According to PBEsol, trigonal DyScZn<sub>2</sub>Ga<sub>2</sub> (P3m1) has a formation energy from the elements of -0.61 eV per atom.
According to r2SCAN, RuGa2Al (P42nm) has a formation energy from the elements of -0.45 eV per atom.
According to r2SCAN, triclinic Bi<sub>12</sub>WMo<sub>3</sub>Te<sub>2</sub>O<sub>36</sub> (P1) has a formation energy from the elements of -1.58 eV per atom.
At the r2SCAN+rVV10 level, orthorhombic MgAl<sub>3</sub>NOF<sub>12</sub> (Pmm2) shows a formation energy from the elements of -3.27 eV per atom.
At the HSE06 level, cubic Cs<sub>16</sub>Pb<sub>4</sub>Hf<sub>3</sub>O<sub>12</sub> (P-43n) shows a formation energy from the elements of -1.57 eV per atom.
According to r2SCAN, monoclinic Ga<sub>3</sub>Al<sub>7</sub>Se<sub>15</sub> (Cc) has a formation energy from the elements of -0.91 eV per atom.
At the revTPSS level, hexagonal LaIr<sub>3</sub>B<sub>2</sub> (P6/mmm) shows a formation energy from the elements of -0.64 eV per atom.
According to r2SCAN+rVV10, rhombohedral Al<sub>2</sub>TeSe (R3m) has a formation energy from the elements of -0.59 eV per atom.